HSE gives near-interfacial O_i defect in an a-HfO₂/a-InGa₃Zn₂O₈ stack (5.9 Å into the amorphous InGa3Zn2O8 from interface 1, bonded to 1 Ga + 1 O + 1 Zn at charge 0, bonded to 3 Ga at charge -2) (remark: one site in one model; a metastable level; the glass itself may hold the carrier; the defect moves or rebonds away from this site; its depth differs with its charge; this method missed its lab check) a transition level above valence band of amorphous InGa3Zn2O8 (0/-1) of 2.34 eV, a transition level below conduction band of amorphous InGa3Zn2O8 (0/-1) of 0.52 eV, a transition level above valence band of amorphous HfO2 (0/-1) of 1.96 eV and a transition level below conduction band of amorphous HfO2 (0/-1) of 3.60 eV. optB88-vdW//rev-vdW-DF2 gives the reaction H₂* → 2 H* on CH₃-precovered (8.5 nm⁻²), Al/Ni-terminated NiAl(110) (lateral cell area: 0.94 nm²) (remark: not checked against measurements) a reaction energy (each species adsorbed separately) of -0.27 eV. r²SCAN+rVV10 gives the band of the Si-O stretch of OH bonded to Si (mixed with the bend of OH bonded to Si; motion of the slab's own bonds; 5 modes per cell) at the reacting site before the step Y-O-H* + HfCl4 → Y-O-HfCl3* + HCl (earlier: YCp3 binds at O-H and loses Cp as CpH, then H2O replaces the grafted group's Cp with OH, releasing CpH (twice)) on SiO₂(101) (α-cristobalite, 4.9 single silanols/nm²) (A_cell = 1.6 nm²) (remark: such values missed their lab check in r2SCAN+rVV10; one OH had gained or lost an atom beforehand, which the equation doesn't show; noisy force constants) a harmonic wavenumber (intensity-weighted mean) of 916 cm-1 and a harmonic wavenumber with D in place of H of 874 cm-1. r²SCAN predicts that Sb-site-doped InSb (F-43m) with 9.0×10²⁰ Ge atoms per cm³ (6.25% of that sublattice) (periodically repeated neutral impurity, at the pure host's r2SCAN+rVV10 lattice constants, SOC not included) (remark: not checked against measurements) has a band velocity relative to the undoped band's (corrected for the array's band folding, at the Fermi surface) of 1.01, a spectral weight kept by the unfolded band (at the Fermi surface) of 94 %, a share of the band on Ge (at the Fermi surface) of 5.7 % and a share of the band on the replaced atom before doping (at the Fermi surface) of 4.9 %. RPBE on r²SCAN geometries gives Mg on Ti's site in Ti5Si3 (space group P63/mcm) (the lowest of the inequivalent sites, rich limits set by the pure elements or spontaneous vacancies, ignoring other compounds) (remark: not checked against measurements) a solution energy (Ti-rich, Mg from bulk Mg) of 1.34 eV and a solution energy (Si-rich, Mg from bulk Mg) of 0.14 eV. HSE gives interstitial N near the interface of SiO2 on Si3N4 (1.2 Å into the amorphous SiO2 from interface 1, bonded to 1 N at charge +3, bonded to 3 Si at charge -3) (remark: one site in one model; the defect moves or rebonds away from this site; its depth differs with its charge; this method missed its lab check; includes rebonding) a vertical level above valence band of amorphous Si3N4 (charge +1 to 0) of 2.04 eV, a relaxation energy after the vertical transition (charge +1 to 0) of 1.39 eV, a vertical level above valence band of amorphous Si3N4 (charge 0 to +1) of -0.25 eV, a relaxation energy after the vertical transition (charge 0 to +1) of 0.90 eV and a mass-weighted displacement ΔQ between the charge states (+1/0) of 2.0 amu^½ Å. r²SCAN + a Boltzmann size-effect model gives Pd₂In (space group Pnma, no. 62) ((100) single crystal, in-plane transport perpendicular to [010], fully diffuse surface scattering (p = 0)) (remark: not checked against measurements; its bulk resistivity comes from a calculation that missed its lab check) a square-wire resistivity at 295 K (5 nm wide) of 19.7 μΩ cm, a square-wire resistivity at 295 K (10 nm wide) of 13.5 μΩ cm and a square-wire resistivity at 295 K (20 nm wide) of 10.3 μΩ cm. rev-vdW-DF2 gives an ordered monolayer of the carboxylic acid C12H25NO2 (R-COOH → RCOO* + ½ H2, R = 11-aminoundecyl) on bare (111)-oriented nickel surface (4.81 molecules/nm², 1 per cell) (remark: this kind of calculation missed its lab check; such changes were mostly too negative) a change in work function on coating of -2.42 eV. rev-vdW-DF2 predicts that the band of the antisymmetric Zn-F stretch of F bonded to two Zn (mixed with the antisymmetric Zn-O stretch of O bonded to four Zn; antisymmetric Zn-F stretch of F bonded to three Zn; 9 modes per cell) on fluorinated wurtzite ZnO(10-10), with 11.9 F per nm² (A_cell = 1.3 nm²) has a mean length of the stretching bonds of 1.945 Å. optB88-vdW on rev-vdW-DF2 geometries gives an ordered monolayer of the phosphonic acid C12H24F3O3P (R-PO(OH)2 → RPO3H* + ½ H2, R = 12,12,12-trifluorododecyl) on clean RuAl(110) surface (3.19 molecules/nm², 2 per cell) (remark: not checked against measurements; r2SCAN+rVV10's magnetism here may be an artefact; noisy by about 0.05 eV) a work function of the uncoated surface of 4.92 eV. B3LYP-D4/C-PCM predicts that Mo–O bond cleavage in MoO₂(OH)-OMoO₂OH (a cluster model of MoO₃) by F⁻ in aqueous solution (1 more explicit water molecule(s), etchant 1 M, mechanism in which the metal first takes up the new group) (remark: this method missed its lab check; the metal has fewer neighbors than in many solids, so may react far more easily than its film; the metal may hold too few waters; with so few waters the barrier may be far off; ωB97M-V's barriers on metals are below measured ones; forms with a further bridge, which can be much lower, were left out) has a Gibbs energy rise at 25 °C (between the two points that set ωB97M-V's barrier) of 25.9 kJ/mol. HSE predicts that the (Mn_Ga + V_N) complex in GaN (charge +2, spin 3/2, about Cs symmetry, nucleus: Ga with 3 N at 1.89 to 1.90 Å, 3.48 Å from the atom with the most spin, mean of 2 alike) (remark: may be spin-contaminated; the isotropic part lacks core polarization) has an isotropic ⁶⁹Ga hyperfine coupling a of -24.7 MHz and an axial ⁶⁹Ga hyperfine coupling b (A∥ = a + 2b) of -8.50 MHz. HISS predicts that the (Si_Hf + Si_Hf) complex in monoclinic HfO₂ (spin-polarized, total moment 0 μB at charge state -2 and 1 μB at charge state -3, not the lowest-energy structure but a metastable one at charge state -2) (remark: a lower electronic state was found; one charge is never the lowest (negative U); the pair isn't bound at some charges; one vibration describes it poorly; from an extrapolated curve; such barriers missed their lab check, and real ones can be far lower) has a classical capture barrier from the configuration-coordinate curves (electron capture at charge -2) of 1.30 eV and a Marcus capture barrier (electron capture at charge -2) of 0.58 eV. r²SCAN molecular dynamics gives the recoil ejection of H from the surface of β-Si3N4(0001) with 6.0 F and 6.0 NH per nm² (kick 50° from the outward normal at a random open azimuth to the H atom, which has 1 H-N bond to the surface and lies 0.45 Å below the highest atom, 1.50 nm² cell at 0 K) (remark: not checked against measurements) a threshold recoil energy of 7.56 eV and a ratio of the threshold recoil energy to the frozen-atom removal energy of 1.50. r²SCAN-D4/SMD//B3LYP-D4 predicts that Si-N bond breaking by H2O (aqueous, Si3N4 cluster model Si(NH₂)₃-NH₂) (model with 2 extra explicit waters, reacting associatively in pure water) (remark: this method missed its lab check) has a Gibbs energy of the reactant complex relative to the separated reactants (25 °C) of 5.9 kJ/mol, a Gibbs energy of the first transition state relative to the separated reactants (Si-O forms, 25 °C) of 67.9 kJ/mol, a Gibbs energy of the intermediate relative to the separated reactants (adduct, 25 °C) of -13.6 kJ/mol, a Gibbs energy of the second transition state relative to the separated reactants (Si-N breaks, 25 °C) of -9.0 kJ/mol and a Gibbs energy of the product complex relative to the separated reactants (25 °C) of -61.3 kJ/mol. HSE06 on r²SCAN geometries predicts that heavily doped InGaZnO₄ (R3m) in which 3.1×10²¹ thallium atoms per cm³ replace 25% of the zinc atoms (Ga and Zn ordered into separate layers, periodic impurities in the neutral charge state, lattice vectors from r2SCAN before doping, SOC off) (remark: not checked against measurements) has a computed band gap of the undoped host of 2.996 eV. binary-encounter-Bethe (BEB) theory on G0W0 levels//ωB97X-D3(BJ) gives gaseous Fe(OH)(Me-amd) (name: (N,N'-dimethylacetamidinato)(hydroxo)iron) (remark: not checked against measurements) a total electron-impact ionization cross section at 50 eV of 19.7 Å², a total electron-impact ionization cross section at 70 eV of 21.3 Å², a total electron-impact ionization cross section at 100 eV of 21.2 Å², a total electron-impact ionization cross section at 200 eV of 17.7 Å², a total electron-impact ionization cross section at 500 eV of 10.9 Å² and a total electron-impact ionization cross section at 1000 eV of 6.72 Å². r²SCAN ΔSCF on HSE06 geometries gives a Hf atom (bonded to 7 O at 1.99 to 2.50 Å; 2.9 Å from the defect's centre; 1.0 Å into the amorphous HfO2 from the interface) at interstitial H (charge +1; 0.6 Å into the amorphous HfO2 from the interface) in a stack of a-HfO₂/a-Al₂O₃ stack (remark: atoms' shifts narrowly missed their lab check; one small model of the interface; includes a wider rearrangement of the stack; the frozen core made Hf's shifts 21% too large in test molecules) a core-level Hf 4f binding-energy shift (relative to the mean line inside the amorphous HfO2 without the defect) of 0.65 eV. r²SCAN+rVV10 gives wurtzite AlN with 4.17% In and 4.17% Gd on the cation sublattice (zero stress, one Al₄₄In₂Gd₂N₄₈ SQS supercell, best unconstrained minimum-energy path found for switching 48 f.u.) (remark: not checked against measurements) a switching barrier of 82.6 meV per formula unit. ωB97M-V/C-PCM//B3LYP-D4 predicts that Zr–O bond cleavage in Zr(OH)F₂-OZr(OH)₃ (a cluster model of ZrO₂) by HF₂⁻ in aqueous solution (explicit solvation by 3 further H2O, 1 mol dm⁻³ etchant, mechanism in which the metal first coordinates the new ligand) (remark: this method missed its lab check; includes the metal's uptake of water; the metal may hold too few waters; forms with a further bridge, which can be much lower, were left out) has a Gibbs energy of the product complex relative to the separated reactants (25 °C) of -220.2 kJ/mol. DD-PBE0 on HSE06 geometries gives the (N_O + N_O) complex in MgO (charge +3, spin 1/2, about C2v symmetry, nucleus: O with 6 Mg at 2.09 to 2.12 Å, 2.83 Å from the atom with the most spin) an isotropic ¹⁷O hyperfine coupling a of 0.79 MHz, an axial ¹⁷O hyperfine coupling b (A∥ = a + 2b) of 0.10 MHz, a quadrupole coupling eQVzz/h of ¹⁷O of -0.41 MHz and a net spin on the atom (in its Voronoi cell) of -0.001 electrons. r²SCAN+rVV10 predicts that wurtzite ZnO with Na on 16.7% of the cation sites and Y on 16.7% of the cation sites (stress-free, one quasi-random Zn32Na8Y8O48 cell) has an effective coordination number of Zn of 3.9, a mean bond length of Zn of 1.976 Å, an effective coordination number of Na of 4.0, a mean bond length of Na of 2.236 Å, an effective coordination number of Y of 4.5 and a mean bond length of Y of 2.188 Å. r²SCAN gives the recoil ejection of F from the surface of H-passivated Si₀.₅Ge₀.₅(100)-2×1 (one H on every dimer atom) after an uptake of 2.4 HF/nm² (outermost F atom with 1 F-Si bond to the surface, recoil along the outward surface normal, 1.22 nm² cell, 0 K) a length of its F-Si bond to the surface (before the kick) of 1.59 Å and a Bader charge of the kicked F (before the kick) of -0.84 e. HSE06 on r²SCAN geometries predicts that an O atom (bonded to 1 In, 2 Ga and 1 Zn; 3.13 Å from the defect) at an O vacancy holding one H (charge +1; as H on metal; the missing O was bonded to 1 In and 2 Ga; nearest metals Ga at 1.6 Å, In at 2.5 Å, Ga at 2.8 Å, Ga at 2.8 Å and In at 3.2 Å) in amorphous In-Ga-Zn oxide (In:Ga:Zn = 2:3:1) (remark: such values missed their lab check; a learned potential made the glass; includes a lasting rearrangement of the glass) has a quadrupole coupling C_Q of ¹⁷O of 3.03 MHz. r²SCAN gives a Ga dangling bond (backed by three As) near the interface of Al2O3 on In0.5Ga0.5As(110) (0.8 Å into the In0.5Ga0.5As from interface 2, the lower (110) face of In0.5Ga0.5As against Al2O3, total charge 0, reaction: Ga-H → bare Ga + H in a nearby bond) (remark: one path at one site in one model; the bonds that change differ from those named; the products have a lower arrangement; only H's modes are counted; not checked against measurements) a zero-point correction to the forward barrier (with hydrogen) of -0.052 eV, a zero-point correction to the forward barrier (with deuterium) of -0.037 eV, a zero-point correction to the reverse barrier (with hydrogen) of -0.060 eV, a zero-point correction to the reverse barrier (with deuterium) of -0.043 eV, a zero-point correction to the reaction energy (with hydrogen) of 0.008 eV and a zero-point correction to the reaction energy (with deuterium) of 0.006 eV. r²SCAN ΔSCF on r²SCAN+rVV10 geometries predicts that a surface Co atom (bonded to 9 Co, and to O of the adsorbate; 0.1 Å above the adsorbate-free surface's top heavy atom) beside intact adsorbed tricarbonyl(1,3-cyclohexadiene)ruthenium on bare Co(0001) (coverage 1.19 per nm²) (remark: its lab check passed, but had no case like this; about the mean of a spin-split line) has a core-level Co 2p3/2 binding-energy shift (relative to the substrate's own line) of -0.17 eV, an initial-state part of the Co 2p3/2 shift (relative to the substrate's own line) of -0.17 eV and a final-state (screening) part of the Co 2p3/2 shift (relative to the substrate's own line) of 0.00 eV. r²SCAN+rVV10 predicts that the reaction Si-O + HCl → Si-Cl + H-O of one molecule with one Si-O bond in SiOCN glass (H atomic fraction 11%, model stoichiometry Si₄₀O₄₀N₁₈C₁₀H₁₄) (local environment of one typical 1.66 Å bond: 2 O, 1 N and 1 C around the attacked Si, 2 Si around the departing O, with a 120° bond angle at the latter) (remark: this method missed its lab check on reaction energies; the glass is a bond-switching model) has a free energy of reaction (each gas at 1 bar, 25 °C) of 2.59 eV, a free energy of reaction (each gas at 1 bar, 400 °C) of 3.15 eV and a free energy of reaction (each gas at 1 bar, 900 °C) of 3.87 eV. r²SCAN on r²SCAN+rVV10 geometries predicts that a C atom (bonded to 2 H, C and Al; C-C 1.54 Å, C-Al 2.00 Å) of intact adsorbed AlEt3 on ZrO₂(1̄11) (monoclinic, clean surface) (adsorbate coverage of 0.75 per nm²) has a Bader charge of C (ground state) of -0.55 e, a Bader charge of C (with the core hole, counting its charge) of -1.23 e and an adsorbate's gain of Bader electrons with the core hole (which overstates the charge transfer) of 0.12. DD-r²SCAN predicts that F on O's site next to Zn on Al's site in alpha-Al2O3 (space group R-3c) (in its lowest form at each charge) (remark: not checked against measurements) has a transition level above valence band (+1/0) of 1.52 eV, a pressure coefficient of the transition level's height above the valence band (+1/0) of -9 meV/GPa and a pressure coefficient of the transition level's depth below the conduction band (+1/0) of 59 meV/GPa. HSE06 on r²SCAN geometries gives an In atom (bonded to 6 O; 3.12 Å from the defect) at interstitial H (charge +1; as a hydroxyl; nearest metals In at 2.5 Å, In at 2.6 Å, In at 2.6 Å, In at 2.8 Å and In at 3.1 Å) in amorphous 10:1:1 indium-gallium-zinc oxide (remark: such values missed their lab check, which had only other elements; a learned potential made the glass; includes a lasting rearrangement of the glass; the sign means little, as η is near 1) a quadrupole coupling C_Q of ¹¹⁵In of -176 MHz. r²SCAN on HSE06 geometries predicts that the point defect Ru_Si in 4H-SiC (space group P6₃mc, no. 186) (4H polytype, charge -1, spin 1/2, on the hexagonal site of Si, about Cs symmetry, nucleus: C with 4 Si at 1.88 to 1.90 Å, 4.77 Å from the atom with the most spin, mean of 2 alike) (remark: in a test radical the isotropic part was over 25% off the all-electron value) has an isotropic ¹³C hyperfine coupling a of 22.4 MHz and an axial ¹³C hyperfine coupling b (A∥ = a + 2b) of 1.81 MHz. HSE06 on r²SCAN geometries predicts that an O atom (bonded to 2 In and 1 Ga; 2.42 Å from the defect) at interstitial H (charge -1; as a hydroxyl; nearest metals Zn at 2.4 Å, In at 2.6 Å, In at 2.7 Å, Ga at 2.9 Å and Zn at 2.9 Å) in amorphous 1:1:2 indium-gallium-zinc oxide (remark: such values missed their lab check; a learned potential made the glass; it may ionize in a larger cell; metals trap two of the electrons, and in HSE06 such forms are almost never as stable as charge +1; includes a lasting rearrangement of the glass) has a quadrupole coupling C_Q of ¹⁷O of 4.55 MHz.